First-principles data

AlPd2Y (No. 194), shear strain of +3.38% between the [11-20] and [1-100] directions / PBEsol (remark: without LO-TO splitting) / highest zone-center phonon frequency 307 cm-1
AuSbSn2 (No. 160) / PBEsol / elastic constant C13 62.44 GPa / elastic constant C33 90.71 GPa / elastic constant C44 22.98 GPa / Drude plasma energy (mean over directions) 7.151 eV / Drude plasma energy (in the basal plane) 6.024 eV / Drude plasma energy (along c) 8.990 eV
As2CaCu2La (No. 164) / PET-OMat-S (machine-learned potential) / volume 21 Å³/atom
Na2Ag2Br3I (P4/mmm) / r2SCAN+SOC / mean electron effective mass 0.25 m_e
HfNiSi (No. 139) / MACE-MPA-0 (machine-learned potential) / formation energy -0.8 eV/atom
BaCCdF2O3 (No. 176) / PBEsol / elastic Debye temperature 312.7 K
PdPtSe3Te3Ti (No. 146) / optB88-vdW (remark: doubtful: the cell and its end members may not have kept one structure) / energy of mixing from Ti2PdTe3Se3 and PdPt2Te3Se3 in the R3 structure 38.98 meV/atom
MoSe8Ta2W (No. 156) / optB88-vdW / calculated band gap 0.0 eV
CuHfNiPt (No. 47) / HSE03 / calculated band gap 0.0 eV
AlMoTiZn (No. 47) / LDA (remark: doubtful: it includes the strain energy of another functional's geometry) / formation energy -0.3 eV/atom
AgCaCuSi2 (No. 119) / PBEsol / formation energy -0.4 eV/atom
K2Na2Se4Zr (No. 12) / r2SCAN (remark: doubtful) / mean electronic relative permittivity 4.975 / long-wavelength refractive index (mean over directions) 2.231